[CCSD(T) with measured sublimation enthalpies] reaction Ir(MeCp)(chd)(g) + 9/4 N2H4(g) → Ir(s) + C6H6(g) + 9/2 HCN(g) + 15/4 H2(g) + 3/2 CH4(g), chd: 1,3-cyclohexadiene: enthalpy change of the reaction at 298 K = 1.47 eV
[RPBE//r2SCAN+rVV10] Ge(110) with one H on every top Ge atom after H→Cl exchange of 0.7 per nm², 1.36 nm² cell (remark: r2SCAN+rVV10 missed its lab check on level shifts): shift of the vacuum level from the unmodified surface, relative to the potential deep in the slab = 0.23 eV
[PBEsol ΔSCF on r2SCAN+rVV10 geometries] bare Pd(111), O atom (bonded to H and C, and to Pd of the surface) of intact adsorbed iPrOH, coverage 0.95 per nm²: binding energy of the O 1s photoemission line (zero at the Fermi level, calibrated using one measured line) = 532.31 eV
[a collision-limit estimate on ωB97M-V//PBE0-D3(BJ)] gas-phase reaction InMe2(CF3) → InMe(CF3) + Me (remark: not checked against measurements): log10 of an upper bound on the high-pressure rate constant in s⁻¹ at 200 °C = -12.0, log10 of an upper bound on the high-pressure rate constant in s⁻¹ at 300 °C = -6.7, log10 of an upper bound on the high-pressure rate constant in s⁻¹ at 400 °C = -3.0
[r2SCAN on r2SCAN+rVV10 geometries] hydroxylated monoclinic ZrO2(-111), with 4.5 bridging OH per nm², surface Zr atom (bonded to 6 O, and to O of the adsorbate; 1.3 Å below the adsorbate-free surface's top heavy atom) beside reacted SOCl2 (split into OS (on O and Zr), HCl (with H from the slab, on Zr) and Cl (on Zr)), coverage 0.75 per nm² (remark: other products may be lower): ground-state QTAIM charge of Zr = 2.66 e, net Bader charge of the core-ionized zirconium atom, core-hole charge included = 2.71 e
[ωB97M-V/C-PCM//B3LYP-D4] aqueous etch step in which HF2⁻ breaks the Si-N bond of SiF2-NH in silicon nitride modeled as the ring cluster SiF2NH(SiH2NH), 3 further explicit waters, etchant at 1 mol/L, associative path (remark: this method missed its lab check): G(reactant complex) − G(separated reactants) at 25 °C = 31.7 kJ mol⁻¹, G(first intermediate, adduct) − G(separated reactants) at 25 °C = -5.9 kJ mol⁻¹, ΔG(TS2, 2 H transfers) vs. separated reactants at 25 °C = -8.8 kJ mol⁻¹, relative free energy at 25 °C of the adduct formed as the second intermediate, with the sum of the isolated reactants set to zero = -55.2 kJ mol⁻¹, relative Gibbs energy of intermediate 3 (adduct, 25 °C, separated reactants = 0) = -56.6 kJ mol⁻¹, relative Gibbs energy of TS3 (Si-N scission, 25 °C, separated reactants = 0) = -56.3 kJ mol⁻¹
[r2SCAN on HSE06 geometries] α-Al2O3 [R-3c], Hf on Al's site next to Y on Al's site, charge 0, spin 1/2, about C3 symmetry, nucleus: O with 2 Al at 1.83 to 1.85 Å, 1 Hf at 2.14 Å and 1 Y at 2.28 Å, 2.14 Å from the atom with the most spin, mean of 3 alike (remark: in a test radical the isotropic part was over 25% off the all-electron value): ¹⁷O hyperfine coupling (Axx + Ayy + Azz)/3 = -11.0 MHz, anisotropic ¹⁷O hyperfine coupling constant b (A∥ = a + 2b) = -4.30 MHz
[rev-vdW-DF2] α-cristobalite SiO2(101) surface with 2.4 trimethylsiloxy and 2.4 OH groups per nm², band of the symmetric C-H stretch of CH3 bonded to Si (the higher in wavenumber of 2 such; 2 modes per cell) at the reacting site after the step O-H* + HfCl4 → O-HfCl3* + HCl, 1.6 nm² cell (remark: such values missed their lab check in r2SCAN+rVV10; one of several forms of this termination; the product may have lower forms): intensity-weighted band center in the harmonic approximation = 2941 cm⁻¹